Simulation summary

[PBEsol] Mn3Pt in Pm-3m, Ru substituting for Mn, 8.33% Ru (remark: doubtful): density of electronic states g(E) within roughly 0.4 eV on either side of the Fermi level = 0.942 states/eV per atom, spin polarisation near the Fermi level = 6.63 %, maximum local spin moment = 2.718 Bohr magnetons
[HSE06] SrPdAuGa2 in Cmme, neutral Pd vacancy, 30-atom cell, from the pure elements (remark: doubtful: it includes the strain energy of another functional's geometry): ΔE_f = 1.58 eV
[HSE06] rorisite (CaFCl) in P4/nmm, under +1.2% of biaxial strain in the (001) plane: calculated largest eigenvalue gap in the neighborhood of the Fermi level = 7.233 eV, calculated occupied-unoccupied gap = 7.233 eV
[N12] tetragonal RhCo₃ in P4/mmm, #123: enthalpy of formation = 0.07 eV/atom
[r2SCAN] tetragonal Ag₂CdSnS₄ in I-42m, #121, As substitutional on S (AsS), 1 in 16: energy of substitution = 1.57 eV
[optPBE-vdW] rhombohedral TaNbV₂O₆ in R3, #146, Ti substitutional on vanadium (Ti_V) (site 1 of 2), 1 in 8: density of electronic states g(E) within roughly 0.4 eV on either side of the Fermi level = 0.434 states/eV per atom, spin polarisation near the Fermi level = -8.58 %, M_tot per cell = 10.97 Bohr magnetons, maximum local spin moment = 1.938 Bohr magnetons
[r2SCAN] monoclinic RbO₈ in C2/m, #12, (100) surface plane, 10.5 Å film: density of electronic states g(E) within roughly 0.2 eV on either side of the Fermi level = 0.373 states/eV per atom
[r2SCAN] monoclinic In₄GaAl₂N₇ in Cm, #8, neutral In vacancy (VIn) (site 4 of 4), 28-atom cell, from the pure elements: ΔE_f = 5.98 eV
[HSE06] tetragonal Rb₂NiCl₅ in I4mm, #107: maximum local spin moment = 0.825 Bohr magnetons
[SG4] rhombohedral PtCu₆ in R-3m, #166: density of electronic states g(E) within roughly 0.4 eV on either side of the Fermi level = 0.313 states/eV per atom
[AM05] GeSi7C7Sn in P3m1: density of electronic states g(E) within roughly 0.4 eV on either side of the Fermi level = 0.134 states/eV per atom
[r2SCAN] Ba3PtPd4Au4 in P2: enthalpy of formation = -0.64 eV/atom
[PET-MAD-S 1.6 (machine-learned potential)] rhombohedral Ti₄Ru in R-3m, #166, (10-10) surface plane, 7.7 Å film: surface energy γ = 2.52 J/m2
[SevenNet-l3i5 (machine-learned potential)] tetragonal Hf₅CoZn₄ in P4/mmm, #123, (110) surface plane, 9.1 Å film: surface energy γ = 1.22 J/m2
[PBEsol] orthorhombic Zn₃In₂Ge₃N₈ in Cmm2, #35, neutral Zn vacancy (VZn) (2-fold site), 32-atom cell (remark: doubtful: the cell, or its vacuum, may be too small for this result): density of electronic states g(E) within roughly 0.4 eV on either side of the Fermi level = 0.086 states/eV per atom
[r2SCAN] tetragonal NbPd₃Zn₂ in P4/mmm, #123: density of electronic states g(E) within roughly 0.4 eV on either side of the Fermi level = 0.400 states/eV per atom